DFT results

crystal; space group; system; theory; remark; result
wurtzite aluminum nitride; P63mc, no. 186; substitutional B impurity at the Al site neighboring a substitutional Zr impurity at the Al site, defect charge -1, total spin 1, approximate point group Cs; PBEsol on HSE06 geometries; sensitive to the k-mesh; "net spin on all the Al atoms 0.57 electrons; net spin on all the B atoms 0.02 electrons; net spin on all the N atoms 0.52 electrons; net spin on all the Zr atoms 0.88 electrons"
alpha-alumina; -; substitutional La impurity at the Al site neighboring a substitutional Y impurity at the Al site, q = +1, S = 1/2, approximately C1 symmetry; r2SCAN on HSE06 geometries; -; "net spin on all the Al atoms -0.01 electrons; net spin on all the La atoms 0.04 electrons; net spin on all the O atoms 0.98 electrons; net spin on all the Y atoms -0.01 electrons"